Computed values

r2SCAN ΔSCF on r2SCAN+rVV10 geometries predicts that a surface Ru atom (bonded to H and 9 Ru, and to S of the adsorbate; 1.2 Å below the adsorbate-free surface's top heavy atom) beside reacted PhSH (split into C6H5S (on O and Ru) and H (on Ru)) on (2×2)-O/Ru(0001) (0.25 ML, hcp hollow) (coverage 0.99 per nm²) (remark: its lab check passed, but had no case like this; other products may be lower) has a core-level Ru 3d5/2 binding energy (from the Fermi level, calibrated to one measured line) of 279.84 eV, a core-level Ru 3d5/2 binding-energy shift (relative to the substrate's own line) of -0.16 eV, an initial-state part of the Ru 3d5/2 shift (relative to the substrate's own line) of -0.16 eV and a final-state (screening) part of the Ru 3d5/2 shift (relative to the substrate's own line) of 0.00 eV.